First-principles data

[r2SCAN meta-GGA] Sn₄Ag₄Y₂La in Immm: abs. cross section per particle volume (small sphere in water, 400–700 nm) = 12 μm²/μm³, abs. cross section per particle volume (small sphere in water, 700–1350 nm) = 5.0 μm²/μm³
[r2SCAN meta-GGA] Ir₇Y₄Ge₆ in Im-3m: real part of the dielectric function at 633 nm = 22, imaginary part of the dielectric function at 633 nm = 16
[r2SCAN meta-GGA] Co₁₅Cr₂Y₂ in R-3m: resistivity–mean free path product along the worst axis = 21.8 ×10⁻¹⁶ Ω m², spin polarization P of the electric current = 58 %
[r2SCAN+U] WO₂F in Pc: volume = 14.5 A^3/atom